DFT results

Hf3ZrO8 (space group P2/m)
functional: MACE-MPA-0 (machine-learned potential)
formation energy from the elements: -3.7 eV/atom

CuAlTe2 (space group P3m1)
functional: DFT-PBEsol
formation energy from the elements: -0.2 eV/atom

HfGeO₄ (space group P-42₁m)
functional: SevenNet-0 (machine-learned potential)
formation energy from the elements: -2.5 eV/atom

L12 TiPt₃
functional: TPSS
formation energy from the elements: -0.9 eV/atom

Cd₂AsI (space group R-3m)
functional: MACE-MPA-0 (machine-learned potential)
formation energy from the elements: -0.3 eV/atom

Cr3Fe2B (space group P4132)
functional: DFT-PBE
formation energy from the elements: 0.1 eV/atom

CuCr₂S₄ (space group C2/m)
functional: DFT (LDA)
remark: not the ground state; doubtful: it includes the strain energy of another functional's geometry
formation energy from the elements: -0.6 eV/atom

La2ScYO6 (space group P4/mmm)
functional: MACE-MPA-0 (machine-learned potential)
formation energy from the elements: -3.3 eV/atom

Mg5S3SeTe (space group Imm2)
functional: DFT (LDA)
formation energy from the elements: -1.2 eV/atom

CaCrSnO5 (space group C2/c)
functional: PBE+U
formation energy from the elements: -2.3 eV/atom

AlB₂P₂As (space group I-4m2)
functional: PET-OMAD-S (machine-learned potential)
formation energy from the elements: -0.2 eV/atom

Ca₂ZnF₆ (space group Immm)
functional: PET-MAD-S 1.6 (machine-learned potential)
formation energy from the elements: -3.6 eV/atom

NiMnP (space group P-62m)
functional: DFT-PBE
remark: doubtful: it includes the strain energy of another functional's geometry
formation energy from the elements: -0.6 eV/atom

ordered Sc₀.₈Al₀.₂N (space group R-3m)
functional: DFT-r2SCAN
remark: doubtful: it includes the strain energy of another functional's geometry
formation energy from the elements: -2.0 eV/atom

ordered Ge₀.₇₅Sn₀.₂₅ (space group Cmmm)
functional: DFT-PBE
remark: doubtful: it includes the strain energy of another functional's geometry
formation energy from the elements: 0.2 eV/atom

Ca₆P₃Br₂Cl (space group P31m)
functional: LAK
remark: doubtful: it includes the strain energy of another functional's geometry
formation energy from the elements: -1.8 eV/atom

TaReSe₄ (space group P-6m2)
functional: SevenNet-l3i5 (machine-learned potential)
remark: doubtful: it includes the strain energy of another functional's geometry
formation energy from the elements: -0.4 eV/atom

Hg₄Cr₂As₃I₃ (space group Pm)
functional: DFT-PBEsol
formation energy from the elements: 0.0 eV/atom

AgNiCu₂ (space group R-3m)
functional: DFT-PBEsol
formation energy from the elements: 0.1 eV/atom

MoAg (space group Pm-3m)
functional: DFT-PBE
formation energy from the elements: 0.9 eV/atom

Mo₂Cu (space group Fm-3m)
functional: DFT-PBE
formation energy from the elements: 1.0 eV/atom

ordered Ta₀.₅Nb₀.₅Co₃ (space group P-6m2)
functional: SevenNet-l3i5 (machine-learned potential)
formation energy from the elements: -0.2 eV/atom

Sn3Zr3P5N3 (space group P-6)
functional: DFT-r2SCAN
formation energy from the elements: -0.4 eV/atom

Sn₂CGe (space group P-4m2)
functional: DFT-r2SCAN
formation energy from the elements: 0.6 eV/atom